Computed values

Compound; Space group; Case; Theory; Result
MnCuSn; Pnma; -; DFT-PBEsol; "DOS within ~0.4 eV of E_F 0.624 states/eV per atom; near-E_F spin polarization -46.48 %; Hill shear modulus 36.72 GPa; Young's modulus (Voigt–Reuss–Hill average) 98.59 GPa; highest phonon frequency at q = 0 for the cell used in the calculation 240.6 cm-1; largest atomic spin magnetic moment 3.209 μB"
NiAg9Ta2; P4/mmm, #123; lattice fixed to that of Ta2Pt9Ni; DFT-PBEsol; "DOS within ~0.4 eV of E_F 1.056 states/eV per atom; near-E_F spin polarization -0.73 %; Hill shear modulus 30.80 GPa; Young's modulus (Voigt–Reuss–Hill average) 88.42 GPa; elastic tensor component C11 234.3 GPa; elastic tensor component C12 222.4 GPa"
Zr5S8; R-3m; -; DFT (LDA); DOS within ~0.4 eV of E_F 0.390 states/eV per atom
SnPTe3; P-1, #2; -; WC; DOS within ~0.4 eV of E_F 0.393 states/eV per atom